{"compound": "Ga3GeMg6Si2", "space_group": "C2", "system": "-2.4% equibiaxial strain in (001)", "method": "PET-OMAD-S (machine-learned potential)", "remark": "without LO-TO splitting", "highest phonon wavenumber at q = 0 (without LO–TO splitting) [cm^-1]": 345}
{"compound": "NbPt3", "space_group": "P6_3/mmc", "method": "PBEsol", "C33 [GPa]": 449.3, "C44 [GPa]": 75.95, "frequency of the highest optical mode at Γ in the computed cell [cm^-1]": 190.0, "Poisson's ratio (Hill)": 0.329, "longitudinal sound speed in the polycrystalline material [km s⁻¹]": 4.835, "polycrystalline transverse sound velocity [km s⁻¹]": 2.440}
{"compound": "GaNi2Ta", "space_group": "P4/mmm", "method": "LDA", "D(E) averaged from about 0.2 eV below to about 0.2 eV above EF [states/eV per atom]": 0.638, "Fermi-surface average of vF [10⁵ m/s]": 5.013}
{"compound": "CaGaPt2Si", "space_group": "I4mm", "method": "LAK", "calculated bandgap energy [eV]": 0.00}
{"compound": "CrAl5", "space_group": "P6322", "method": "PBEsol", "bulk modulus K [GPa]": 118}
{"compound": "Al2AsGa2Sb3", "space_group": "Cm", "method": "HSE06", "volume [A^3/atom]": 27.5}
{"compound": "AlB4N3P2", "space_group": "Cm", "method": "LDA", "D(E) averaged from about 0.2 eV below to about 0.2 eV above EF [states/eV per atom]": 0.131}
{"compound": "PS2ScSe2", "space_group": "C2", "method": "PET-OMat-S+D3(BJ) (machine-learned potential)", "bulk modulus K [GPa]": 32}
{"compound": "AuCu3Hg4", "space_group": "P4/mmm", "method": "SG4", "volume [A^3/atom]": 16.7}
{"compound": "Al2Cu2HfZn2Zr", "space_group": "P-4m2", "method": "TM", "D(E) averaged from about 0.2 eV below to about 0.2 eV above EF [states/eV per atom]": 0.312}
{"compound": "Al4CoIr2", "space_group": "R-3m", "method": "MACE-MPA-0 (machine-learned potential)", "bulk modulus K [GPa]": 179}
{"compound": "GeSSeSn", "space_group": "R3m", "method": "PBEsol", "remark": "doubtful: it relaxed to a cell whose proportions differ from the given one's by over 8%", "C44 [GPa]": 40.37, "Poisson's ratio (Hill)": 0.244, "longitudinal sound speed in the polycrystalline material [km s⁻¹]": 4.043, "polycrystalline transverse sound velocity [km s⁻¹]": 2.352, "elastic-constant Debye temperature TD [K]": 274.2}
{"compound": "Ga2LuSrZn2", "space_group": "P-3m1", "method": "SevenNet-l3i5 (machine-learned potential)", "volume [A^3/atom]": 22.2}
{"compound": "S3Se3Ti2V", "space_group": "P3m1", "method": "rVV10", "lowest zone-center optical phonon frequency (negative if imaginary) [cm^-1]": 25.77}
{"compound": "C3Hf2Nb3Ti", "space_group": "R3", "system": "same cell size and shape as TiTa2Nb3C3", "method": "PBEsol", "D(E) averaged from about 0.2 eV below to about 0.2 eV above EF [states/eV per atom]": 0.861}
{"compound": "CdHg3MgSe5", "space_group": "R3m", "method": "PBEsol", "volume [A^3/atom]": 28.2}
{"compound": "CdMg2Se4Zn", "space_group": "Amm2", "method": "HSE06", "calculated bandgap energy [eV]": 2.55}
{"compound": "IrRu2", "space_group": "P-6m2", "method": "HISS", "lowest zone-center optical phonon frequency (negative if imaginary) [cm^-1]": 86.66}
{"compound": "RhW3", "space_group": "Pm-3m", "system": "same cell size and shape as W3Ag", "method": "r²SCAN", "calculated bandgap energy [eV]": 0.00}
{"compound": "wurtzite MgTe", "system": "+1.5% equibiaxial strain in (0001)", "method": "PET-OMAD-S+D3(BJ) (machine-learned potential)", "elastic strain energy [meV per atom]": 2.665, "avg. in-plane stress (+ = tension) [GPa]": 0.884}
{"compound": "Al2MgSi2", "space_group": "P-3m1", "method": "LDA", "E_form [eV atom⁻¹]": -0.02}
{"compound": "CdTi2", "space_group": "I4/mmm", "method": "HSE06", "D(E) averaged from about 0.2 eV below to about 0.2 eV above EF [states/eV per atom]": 0.314, "Fermi-surface average of vF [10⁵ m/s]": 3.545}
{"compound": "trigonal BaSi2", "method": "r²SCAN", "D(E) averaged from about 0.4 eV below to about 0.4 eV above EF [states/eV per atom]": 0.294, "shear modulus (VRH average) [GPa]": 42.31, "Hill-averaged Young's modulus [GPa]": 101.0, "C11 [GPa]": 123.8, "C12 [GPa]": 32.16, "C13 [GPa]": 26.40}
{"compound": "BaInO3", "space_group": "Pm-3m", "method": "HSE06", "calculated bandgap energy [eV]": 0.00}
{"compound": "W3MoGeSi7", "space_group": "P4mm", "method": "PBEsol", "C33 [GPa]": 520.6, "C44 [GPa]": 202.9, "Poisson's ratio (Hill)": 0.170, "longitudinal sound speed in the polycrystalline material [km s⁻¹]": 7.120, "polycrystalline transverse sound velocity [km s⁻¹]": 4.490, "elastic-constant Debye temperature TD [K]": 617.4}
{"compound": "Ga4Al4TeSe7", "space_group": "P3m1", "system": "+2% uniaxial strain along [11-20], other dimensions held", "method": "rVV10", "elastic strain energy [meV per atom]": 2.678, "longitudinal stress in uniaxial tension (+) or compression (−) [GPa]": 1.592}
{"compound": "F6Li2Ti", "space_group": "P-31m", "method": "PBEsol", "remark": "without LO-TO splitting", "highest phonon wavenumber at q = 0 (without LO–TO splitting) [cm^-1]": 591}
{"compound": "Mn3WB8", "space_group": "Fmmm", "method": "r²SCAN", "remark": "doubtful: the cell and its end members may not have kept one structure", "mixing enthalpy with respect to P6/mmm MnB2 and P6/mmm WB2 [meV per atom]": -33.82}
{"compound": "C4GeSi3Sn2", "space_group": "R3m", "method": "HSE06", "calculated bandgap energy [eV]": 0.00}
{"compound": "Sc2Co3Ga", "space_group": "R-3m", "method": "LDA", "volume [A^3/atom]": 13.2}
{"compound": "Ag2AlBSeTe3", "space_group": "P1", "method": "r²SCAN", "calculated bandgap energy [eV]": 1.55}
{"compound": "PtSSe", "space_group": "C2/m", "system": "+2.4% biaxial strain in the (100) plane, other dimensions held", "method": "optPBE-vdW", "remark": "without LO-TO splitting", "highest phonon wavenumber at q = 0 (without LO–TO splitting) [cm^-1]": 301}